{"formula": "zinc-blende aluminium arsenide", "sg": "F-43m", "case": "argon interstitial", "xc": "r2SCAN with HSE06 band edges", "remark": "a lower state may be missing", "single stable charge state of the dopant [e]": 0.00}
{"formula": "rhombohedral BaTiO3", "sg": "R3m", "case": "Hf on Ti's site", "xc": "r2SCAN with HSE06 band edges", "single stable charge state of the dopant [e]": 0.00}
{"formula": "alpha-GeTe", "sg": "R3m", "case": "Cd on Ge's site", "xc": "r2SCAN+rVV10 with HSE06 band edges", "remark": "this method missed its lab check", "single stable charge state of the dopant [e]": 0.00}
{"formula": "AlSb", "sg": "F-43m", "case": "As on Sb's site", "xc": "HSE06", "single stable charge state of the dopant [e]": 0.00}